According to HSE06 hybrid DFT, Nb on Hf's site next to interstitial N in monoclinic HfO2 (P21/c) (in its lowest form at each charge) (remark: the pair may not be bound; the supercell may bias an open shell's anisotropy; not checked against measurements) has a lowest eigenvalue of the elastic dipole tensor in charge state +3, with the Fermi level at the VBM (positive for lattice expansion) of -3.0 eV, a middle of the three eigenvalues of the elastic dipole P, charge state q = +3, Fermi level pinned at the VBM, P > 0 for expansion of 6.0 eV and a most positive principal value of the elastic dipole tensor for charge state +3, Fermi level pinned at the VBM (positive for an expansive defect) of 8.7 eV.
At the HSE06 hybrid DFT level, a Sc dopant on an Al site (ScAl) in sapphire (aluminum(III) oxide) (lowest-energy configuration for each charge state) (remark: the supercell may bias an open shell's anisotropy; not checked against measurements) shows a lowest eigenvalue of the elastic dipole tensor in charge state +1, with the Fermi level at the VBM (positive for lattice expansion) of 13.0 eV, a middle of the three eigenvalues of the elastic dipole P, charge state q = +1, Fermi level pinned at the VBM, P > 0 for expansion of 14.3 eV and a most positive principal value of the elastic dipole tensor for charge state +1, Fermi level pinned at the VBM (positive for an expansive defect) of 18.2 eV.
According to r2SCAN meta-GGA, a defect pair of an O dopant on an As site and a Si dopant on an As site (OAs–SiAs) in gallium monoarsenide (lowest-energy configuration for each charge state) has a lowest eigenvalue of the elastic dipole tensor in charge state 0 (positive for lattice expansion) of -10.6 eV, a second-largest principal component of the elastic dipole tensor for charge state 0 (positive if the defect expands the lattice) of -10.6 eV and an elastic dipole tensor, max. principal value (q = 0, > 0 for expansion) of -0.6 eV.
According to HSE06 hybrid DFT, a defect pair of a Hf dopant on an Al site and a vacant N site (HfAl–VN) in aluminium nitride (lowest-energy configuration for each charge state) (remark: not checked against measurements) has a lowest eigenvalue of the elastic dipole tensor in charge state +1, with the Fermi level at the VBM (positive for lattice expansion) of 3.0 eV, a middle of the three eigenvalues of the elastic dipole P, charge state q = +1, Fermi level pinned at the VBM, P > 0 for expansion of 8.3 eV and a most positive principal value of the elastic dipole tensor for charge state +1, Fermi level pinned at the VBM (positive for an expansive defect) of 9.8 eV.
According to DD-r2SCAN, Hf on Si's site next to interstitial H in α-quartz SiO2 (P3221) (in its lowest form at each charge) (remark: not checked against measurements) has a lowest eigenvalue of the elastic dipole tensor in charge state -1, with the Fermi level at the VBM (positive for lattice expansion) of 2.9 eV, a middle of the three eigenvalues of the elastic dipole P, charge state q = -1, Fermi level pinned at the VBM, P > 0 for expansion of 7.8 eV and a most positive principal value of the elastic dipole tensor for charge state -1, Fermi level pinned at the VBM (positive for an expansive defect) of 10.5 eV.
At the r2SCAN meta-GGA level, interstitial Ta in 3C-SiC (F-43m) (in the lowest form on its migration path) (remark: not checked against measurements) shows a lowest eigenvalue of the elastic dipole tensor in charge state +4, with the Fermi level at the VBM (positive for lattice expansion) of 24.5 eV, a middle of the three eigenvalues of the elastic dipole P, charge state q = +4, Fermi level pinned at the VBM, P > 0 for expansion of 24.9 eV and a most positive principal value of the elastic dipole tensor for charge state +4, Fermi level pinned at the VBM (positive for an expansive defect) of 25.3 eV.
According to HSE06 hybrid DFT, a defect pair of a B dopant on a Ga site and a vacant Ga site (BGa–VGa) in gallium mononitride (lowest-energy configuration for each charge state) (remark: the spin is unsure; not checked against measurements) has a lowest eigenvalue of the elastic dipole tensor in charge state 0 (positive for lattice expansion) of -14.5 eV, a second-largest principal component of the elastic dipole tensor for charge state 0 (positive if the defect expands the lattice) of -14.1 eV and an elastic dipole tensor, max. principal value (q = 0, > 0 for expansion) of -7.8 eV.
At the r2SCAN meta-GGA level, Y on Hf's site next to interstitial H in HfZrO4 (Pc) (an ordered alloy, in its lowest form at each charge) (remark: not checked against measurements) shows a lowest eigenvalue of the elastic dipole tensor in charge state 0 (positive for lattice expansion) of 8.0 eV, a second-largest principal component of the elastic dipole tensor for charge state 0 (positive if the defect expands the lattice) of 11.5 eV and an elastic dipole tensor, max. principal value (q = 0, > 0 for expansion) of 13.3 eV.
At the HSE06 hybrid DFT level, the S interstitial (Sᵢ) in rutile germanium(IV) oxide (P4₂/mnm, No. 136) (most stable configuration on the diffusion path) (remark: a rival form or path lies close; not checked against measurements) shows a lowest eigenvalue of the elastic dipole tensor in charge state +2, with the Fermi level at the VBM (positive for lattice expansion) of 27.5 eV, a middle of the three eigenvalues of the elastic dipole P, charge state q = +2, Fermi level pinned at the VBM, P > 0 for expansion of 30.0 eV and a most positive principal value of the elastic dipole tensor for charge state +2, Fermi level pinned at the VBM (positive for an expansive defect) of 39.7 eV.
According to r2SCAN meta-GGA, a defect pair of a Hf dopant on a Sc site and a vacant Sc site (HfSc–VSc) in bixbyite scandium sesquioxide (most stable configuration on the diffusion path) (remark: not checked against measurements) has a lowest eigenvalue of the elastic dipole tensor in charge state -2, with the Fermi level at the VBM (positive for lattice expansion) of 6.2 eV, a middle of the three eigenvalues of the elastic dipole P, charge state q = -2, Fermi level pinned at the VBM, P > 0 for expansion of 6.6 eV and a most positive principal value of the elastic dipole tensor for charge state -2, Fermi level pinned at the VBM (positive for an expansive defect) of 14.4 eV.
According to r2SCAN meta-GGA, F on O's site next to P on Si's site in HfSiO4 (I41/amd) (in its lowest form at each charge) (remark: the pair may not be bound; not checked against measurements) has a lowest eigenvalue of the elastic dipole tensor in charge state +2, with the Fermi level at the VBM (positive for lattice expansion) of -0.5 eV, a middle of the three eigenvalues of the elastic dipole P, charge state q = +2, Fermi level pinned at the VBM, P > 0 for expansion of 0.4 eV and a most positive principal value of the elastic dipole tensor for charge state +2, Fermi level pinned at the VBM (positive for an expansive defect) of 4.7 eV.
According to HSE06 hybrid DFT, a defect pair of substitutional In and substitutional Sb (InSi–SbSi) in elemental silicon (lowest-energy configuration for each charge state) has a lowest eigenvalue of the elastic dipole tensor in charge state 0 (positive for lattice expansion) of 12.8 eV, a second-largest principal component of the elastic dipole tensor for charge state 0 (positive if the defect expands the lattice) of 14.3 eV and an elastic dipole tensor, max. principal value (q = 0, > 0 for expansion) of 14.3 eV.